First-principles data

PET-OMAD-S (machine-learned potential) run on Y4Pt3Ga (Pmm2, #25), ε_biax = +1% in the (001) plane finished: average volume per atom = 22 Å3/atom
HISS run on Ti4CoCu8Al3 (P4/mmm, #123), ε_biax = +0.8% in the (001) plane (remark: doubtful: the cells may be in different spin or electronic states, so their differences needn't come from the stated change) finished: net spin moment = 0.4 μB/atom
LDA run on CrCu3 (I4/mmm, #139) finished: average volume per atom = 11 Å3/atom
PBEsol run on Cd7HgS7Se (R3m, #160), -1% [0001] uniaxial strain finished: average volume per atom = 25 Å3/atom
PBE0 run on SnPtS3Se (Pm, #6) finished: onset of the high-absorption region (α ≥ 10/μm) = 2.821 eV, 589 nm reflectivity = 28.58 %, n at 589 nm = 3.297, 589 nm extinction coefficient = 0.000, n at 193 nm = 2.310, 193 nm extinction coefficient = 1.756
PBEsol run on CsHgN3O6 (R3, #146), ε_biax = -1.5% in the (0001) plane (remark: doubtful) finished: harmonic average of the effective mass of holes over crystal directions = 1.265 m0
r²SCAN+D3(BJ) run on COTe (R3m, #160) finished: crystallographic density D_x = 3.137 g/cm³, mean NN distance = 1.413 angstrom, a = 6.747 angstrom, c-axis lattice parameter = 6.269 angstrom, mean radius of the first coordination shell around the tellurium site = 1.927 angstrom
HSE06+BSE run on CsHSe (P2_1/m, #11) finished: binding energy of the lowest Q = 0 exciton = 1.145 eV, optical gap (lowest bright exciton) = 2.527 eV
PET-MAD-S 1.6 (machine-learned potential) run on ScSiGeTaO8 (I-4m2, #119), ε_biax = +2.4% in the (001) plane finished: total energy per atom referenced to zero strain = 13.70 meV per atom, average of the two in-plane principal stresses (tension taken as positive) = 8.090 GPa
MACE-MPA-0 (machine-learned potential) run on RuN2 (Pnnm) finished: average volume per atom = 9 Å3/atom
BLYP run on RuNi3Al4 (P4/mmm, #123) finished: calculated bandgap = 0.0 eV
PBEsol+SOC run on Mn3Co3Al5Ge (Cmm2, #35) finished: calculated bandgap = 0.0 eV
r2SCAN run on Fe4CoPb2 (R-3m, #166) finished: net spin moment = 1.7 μB/atom
PBEsol run on PbZnBiH (P3m1) finished: lowest optical phonon frequency at Γ (imaginary shown as negative) = -62.55 cm^-1
B3LYP run on In2Al4As5Sb (P3m1) finished: calculated bandgap = 1.6 eV
r2SCAN run on Ag12In3Sn (Im-3m) finished: average volume per atom = 18 Å3/atom
PBEsol run on Au2Pb5 (R-3m, #166) finished: average volume per atom = 28 Å3/atom
PBEsol+SOC run on NiAg (Pmma, #51), ferromagnetic finished: net spin moment = 0.1 μB/atom
HSE06 run on Fe2Mg2OTe3 (P-4m2, #115), spin-parallel state finished: calculated bandgap = 0.0 eV
PBEsol run on gamma-lead tetragermanate, +3.6% [100] uniaxial strain, lateral dimensions fixed finished: total energy per atom referenced to zero strain = 7.863 meV per atom, uniaxial stress (tension positive) = 5.452 GPa
HSE06 run on TiRuNiSi3 (R3m), on the lattice of WRuNiSi3 finished: calculated bandgap = 0.0 eV
r2SCAN run on MnIr2Al3 (P4/mmm, #123), ε_biax = -2.4% in the (110) plane (remark: doubtful) finished: average volume per atom = 13 Å3/atom
r2SCAN run on In2S3 (R-3c), +0.5% uniaxial strain along [11-20] finished: harmonic average of the effective mass of holes over crystal directions = 0.714 m0, total energy per atom referenced to zero strain = 0.139 meV per atom, uniaxial stress (tension positive) = 0.418 GPa
PBEsol run on ScFe5 (P6/mmm, #191), under +4.5% shear between [1-100] and [11-20] finished: net spin moment = 1.4 μB/atom